formula & symmetry & system & theory & remark & result \\
\hline
amorphous In-Zn oxide (In:Zn = 1:2) & - & Zn atom (bonded to 4 O at 1.93 to 2.00 Å), defect-free, quenched sample 4 & LAK on r2SCAN geometries & such values missed their lab check; a learned potential made the glass & quadrupole coupling C_Q of ⁶⁷Zn -14.4 MHz \\
HfZrO$_4$ & Pc, no. 7 & hydrogen-tantalum pair (H$_\text{i}$–Ta$_\text{Hf}$), spin-polarized, total moment 1 μB at charge state -1 and 0 μB at charge state -2, not the lowest-energy structure but a metastable one at charge state -1 & r2SCAN & the host also self-traps holes; such energies were too low in their lab check & vertical emission energy if radiative (hole capture at charge -2) 2.82 eV \\
amorphous InGaO_x (In/Ga = 1/2) & - & O atom (neighbours Ga at 1.85 Å (which has 4 O), Ga at 1.92 Å (4 O), In at 2.11 Å (5 O); 2.26 Å from the defect) at an O vacancy (charge +2; the missing O was bonded to 1 In and 2 Ga; nearest metals Ga at 2.0 Å, Ga at 2.3 Å, In at 2.5 Å, Ga at 2.9 Å and Ga at 3.1 Å), convolved with a 1 eV broadening function, energies calibrated on the observed peak of ZnO & r2SCAN with a full core hole & such values missed their lab check; a learned potential made the glass & onset of the O K-edge absorption (where the cross-section reaches 0.25 Mb) 532.42 eV; centroid of the O K-edge absorption (over 528 to 548 eV) 538.48 eV; peak energy of the O K-edge absorption (1st of 4 peaks) 533.9 eV; peak energy of the O K-edge absorption (2nd of 4 peaks) 535.5 eV; peak energy of the O K-edge absorption (3rd of 4 peaks) 538.5 eV; peak energy of the O K-edge absorption (4th of 4 peaks) 545.7 eV \\
gas-phase dissociative electron attachment e⁻ + MnCp(CO)(NCMe) → Mn(CO)(NCMe)⁻ + Cp & - & NCMe: acetonitrile & r2SCAN-D4//ωB97X-D3(BJ) & not checked against measurements; a ground state's spin is unsure & thermochemical threshold energy at 0 K 2.09 eV \\